Computed values

RuO4 on amorphous Al2O3 with fluorine at 7.2 per nm², associative (non-dissociative) adsorption at 0.90 nm⁻²; ωB97M-V//r2SCAN+rVV10 (remark: not checked against measurements; one small patch, and a learned potential made the glass; the surface is metastable, as it has a lower form); adsorption energy (negative if bound) -0.88 eV
benzaldehyde adsorbed on amorphous HfO2 with 6.7 OH per nm², associative (non-dissociative) adsorption at 0.84 nm⁻²; ωB97M-V//r2SCAN+rVV10 (remark: not checked against measurements; one small patch, and a learned potential made the glass); adsorption energy (negative if bound) -1.48 eV
H2O2 adsorbed on Mo(110), with half a layer of O in threefold hollows (2×1), coverage 0.89 per nm², intact; rev-vdW-DF2 (remark: not checked against measurements; at best metastable, as a reacted form is lower in r2SCAN+rVV10); adsorption energy (negative if bound) -0.81 eV
SiPh(OMe)3 adsorbed on Si0.5Ge0.5(100)-(2×1), with one H on each dimer atom, associative (non-dissociative) adsorption at 0.41 nm⁻²; HSE06-D3//r2SCAN+rVV10 (remark: not checked against measurements; one random arrangement of the alloy); adsorption energy (negative if bound) -0.69 eV